With ωB97M-V//ωB97X-D3(BJ), we obtain for gaseous ReF5 (name: rhenium pentafluoride) a Re 5d weight in the excess-electron MO of the relaxed anion of 66 %, a F 2p weight in the excess-electron MO of the relaxed anion of 30 %, a fraction of the excess-electron orbital not spanned by the occupied free-atom shells at the anion equilibrium geometry of 4 % and an RMS radius of the excess-electron orbital in the relaxed anion of 1.4 Å. Calculations on gaseous ReO(NH2) (name: amidooxorhenium) with ωB97M-V//ωB97X-D3(BJ) (remark: a ground state's spin is unsure) yield a Re 5d weight in the excess-electron MO of the relaxed anion of 97 % and an RMS radius of the excess-electron orbital in the relaxed anion of 1.3 Å. With ωB97M-V//ωB97X-D3(BJ), we obtain for gaseous ReO3Me (name: methyltrioxorhenium) a Re 5d weight in the excess-electron MO of the relaxed anion of 52 %, an O 2p weight in the excess-electron MO of the relaxed anion of 40 %, a fraction of the excess-electron orbital not spanned by the occupied free-atom shells at the anion equilibrium geometry of 4 % and an RMS radius of the excess-electron orbital in the relaxed anion of 1.5 Å. With ωB97M-V//ωB97X-D3(BJ), we obtain for gaseous Re(NMe2) (name: (dimethylamido)rhenium) a Re 5d weight in the excess-electron MO of the relaxed anion of 33 %, a Re 6s weight in the excess-electron MO of the relaxed anion of 21 %, a N 2p weight in the excess-electron MO of the relaxed anion of 12 %, a N 2s weight in the excess-electron MO of the relaxed anion of 6 %, a fraction of the excess-electron orbital not spanned by the occupied free-atom shells at the anion equilibrium geometry of 25 % and an RMS radius of the excess-electron orbital in the relaxed anion of 2.1 Å. With ωB97M-V//ωB97X-D3(BJ), we obtain for gaseous ReO3Cl (name: chlorotrioxorhenium) a Re 5d weight in the excess-electron MO of the relaxed anion of 48 %, an O 2p weight in the excess-electron MO of the relaxed anion of 37 %, a Cl 3p weight in the excess-electron MO of the relaxed anion of 7 %, a fraction of the excess-electron orbital not spanned by the occupied free-atom shells at the anion equilibrium geometry of 4 % and an RMS radius of the excess-electron orbital in the relaxed anion of 1.6 Å. With ωB97M-V//ωB97X-D3(BJ), we obtain for gaseous Re(NH2) (name: amidorhenium) (remark: a structure keeps a stray imaginary mode) a Re 5d weight in the excess-electron MO of the relaxed anion of 33 %, a Re 6s weight in the excess-electron MO of the relaxed anion of 23 %, a N 2p weight in the excess-electron MO of the relaxed anion of 12 %, a N 2s weight in the excess-electron MO of the relaxed anion of 6 %, a fraction of the excess-electron orbital not spanned by the occupied free-atom shells at the anion equilibrium geometry of 26 % and an RMS radius of the excess-electron orbital in the relaxed anion of 2.1 Å. Calculations on gaseous ReH3 (name: rhenium trihydride) with ωB97M-V//ωB97X-D3(BJ) (remark: the ion may have a lower form) yield a Re 5d weight in the excess-electron MO of the relaxed anion of 58 %, a Re 6s weight in the excess-electron MO of the relaxed anion of 36 % and an RMS radius of the excess-electron orbital in the relaxed anion of 1.8 Å. Calculations on gaseous ReBr4 (name: rhenium tetrabromide) with ωB97M-V//ωB97X-D3(BJ) yield a Re 5d weight in the excess-electron MO of the relaxed anion of 60 %, a Br 4p weight in the excess-electron MO of the relaxed anion of 39 % and an RMS radius of the excess-electron orbital in the relaxed anion of 2.0 Å. With ωB97M-V//ωB97X-D3(BJ), we obtain for gaseous ReO3 (name: rhenium trioxide) a Re 5d weight in the excess-electron MO of the relaxed anion of 60 %, a Re 6s weight in the excess-electron MO of the relaxed anion of 32 %, an O 2p weight in the excess-electron MO of the relaxed anion of 7 % and an RMS radius of the excess-electron orbital in the relaxed anion of 1.4 Å. Calculations on gaseous ReO2(NMe2) (name: (dimethylamido)dioxorhenium) with ωB97M-V//ωB97X-D3(BJ) yield a Re 5d weight in the excess-electron MO of the relaxed anion of 62 %, a Re 6s weight in the excess-electron MO of the relaxed anion of 32 % and an RMS radius of the excess-electron orbital in the relaxed anion of 1.5 Å.